SCAN+rVV10 run on Sn₂PtS₆ (tin platinum sulfide) (space group No. 164) finished: formation energy per atom = -0.53 eV/atom
rev-vdW-DF2 run on Mg2Zn2CdO5 (space group Cm) finished: formation energy per atom = -1.98 eV/atom
r2SCAN run on KYTe₂ (potassium yttrium telluride) (space group No. 160) finished: formation energy per atom = -1.66 eV/atom
RPA@PBEsol run on Co-Ni-In compound CoNi₂In₂ (space group No. 156) (remark: doubtful: it includes the strain energy of another functional's geometry) finished: formation energy per atom = 0.08 eV/atom
MACE-MPA-0 (machine-learned potential) run on KCs₄CuO₂Se (space group No. 123) finished: formation energy per atom = -1.08 eV/atom
RPA@r2SCAN run on BaInP (barium indium phosphide) (space group No. 156) finished: formation energy per atom = -0.78 eV/atom
HSE06 run on MgSe₂ (magnesium selenide) (space group No. 58) (remark: doubtful: it includes the strain energy of another functional's geometry) finished: formation energy per atom = -0.92 eV/atom
r2SCAN run on Cs₃Rb₅Te₄ (cesium rubidium telluride) (space group No. 6) finished: formation energy per atom = -1.21 eV/atom